Compound, Space group, Case, Method, Remark, Calculated bandgap energy [eV], lab value
Cu2SnS3, Cc, -, PBEsol0, "doubtful: the step to a band edge, which was taken from another method's bands, may not hold here", 0.98, -
SiGe5P8, Pm, -, HSE06 hybrid DFT, -, 0.39, -
InAlN2, "P3m1, No. 156", -, PBE0@PBE, -, 2.68, "Al0.5In0.5N (alloy, wurtzite, P63mc): optical gap 2.56 eV (film, sputtered on sapphire, degenerate n-type 10^20-10^21 cm-3, Burstein-Moss shifted)"
ScCl3, R-3, -, HSE06+D3(BJ), -, 5.20, -
GaAs (gallium arsenide), -, -, DFT (PBE), -, 0.48, "band gap 1.4 eV (cubic, 298 K)"
SnSi3O8, "Immm, No. 71", +1.5% (010) biaxial strain, DFT (PBEsol), -, 3.18, -
1:2 ordered perovskite barium magnesium niobate, -, -3.6% uniaxial deformation along [0001], PBE0@PBE, -, 5.19, -
Cs2TlBiF6, "Fm-3m, No. 225", -, GW (G0W0 from PBE), -, 4.10, -